Simulation summary

We ran r2SCAN meta-GGA on BiO₂ (dibismuth tetroxide) in No. 15 and found that its electron effective mass is 0.69 m_0.